Calculated properties

r²SCAN run on alpha-silicon nitride, gold at an interstitial site (Au_i) finished: dNN(Au–N) at q = +1 = 2.24 Å, dNN(Au–N) at q = 0 = 2.41 Å, dNN(Au–N) at q = -1 = 2.63 Å, dNN(Au–Si) at q = -3 = 2.46 Å, dNN(Au–Si) at q = -5 = 2.53 Å